{"compound": "Nb5Ga2Sb", "space_group": "I4/mcm", "method": "MS0", "DOS near EF (about ±0.4 eV) [states/eV per atom]": 0.340}
{"compound": "Ti6RuFe", "system": "(100) thin film, about 11 Å thick ({110} on the underlying tetragonal axes), with Ni for the outermost Fe", "method": "HISS", "electron work function [eV]": 4.18}
{"compound": "monoclinic Pb4AsI5(010)", "space_group": "C2/m", "system": "8.9 Å film", "method": "DFT-PBEsol", "calculated energy band gap [eV]": 1.31}
{"compound": "monoclinic Mn2FeCo5B4", "space_group": "Cm", "system": "neutral point defect V_Co (site 2 of 5), 36-atom cell, from the pure elements", "method": "DFT-HSE06", "remark": "doubtful: it includes the strain energy of another functional's geometry", "E_form [eV]": 1.66}
{"compound": "rhombohedral In4Al3P7", "space_group": "R3m", "system": "neutral point defect P_Al (site 2 of 3), 42-atom cell", "method": "r²SCAN+D3(BJ)-ATM", "calculated max. energy gap near EF [eV]": 0.570, "calculated energy gap between occupied and unoccupied states [eV]": 0.570}
{"compound": "monoclinic RbK2Ag3C6", "space_group": "C2/m", "method": "AM05", "formation energy per atom [eV atom⁻¹]": 0.42}
{"compound": "orthorhombic In3P2As(100)", "space_group": "Pmn21", "system": "6.3 Å film", "method": "MACE-MPA-0 (machine-learned potential)", "surface energy per unit area [J/m2]": 0.54}
{"compound": "orthorhombic La2OSe2(100)", "space_group": "Cmc21", "system": "6.2 Å film", "method": "HISS+SOC", "remark": "doubtful: it includes the strain energy of another functional's geometry", "surface energy per unit area [J/m2]": 0.86}
{"compound": "Hf3ZrSe7Te", "space_group": "P3m1", "system": "Br substituting for Se (site 5 of 7), 1 in 21", "method": "r²SCAN+D3(BJ)", "ΔE_sub [eV]": 0.00}
{"compound": "tetragonal Mn3Ge", "space_group": "I4/mmm", "system": "point defect Fe_Mn (site 1 of 2), 1 in 24", "method": "DFT-PBEsol", "ΔE_sub [eV]": 0.30}
{"compound": "orthorhombic Cd2GeAs4", "space_group": "Pnma", "system": "point defect Cu_Ge, 1 in 4", "method": "r²SCAN+rVV10", "remark": "doubtful", "ΔE_sub [eV]": 1.62}
{"compound": "monoclinic MnCoNiSe3", "space_group": "P21/m", "system": "free-standing 2D crystal, 2 layers", "method": "DFT-r2SCAN", "remark": "doubtful", "electron work function [eV]": 5.16}
{"compound": "tetragonal V8Mo(101)", "space_group": "I4/mmm", "system": "5.6 Å film", "method": "DFT-HSE06", "remark": "doubtful: it includes the strain energy of another functional's geometry", "surface energy per unit area [J/m2]": 2.85}
{"compound": "trigonal BiSb5Se2Te7", "space_group": "P3m1", "system": "point defect As_Se (3-fold site), 1 in 6", "method": "SevenNet-l3i5+D3(BJ) (machine-learned potential)", "ΔE_sub [eV]": 0.56}
{"compound": "Y5TeSe5", "space_group": "C2/m", "system": "(010) surface, 8.6 Å film", "method": "r²SCAN+SOC", "remark": "doubtful: it includes the strain energy of another functional's geometry", "surface energy per unit area [J/m2]": 0.44}
{"compound": "tetragonal Co2PdAl3", "space_group": "P4/mmm", "method": "DFT-PBEsol", "mean atomic volume [Å3/atom]": 12.2}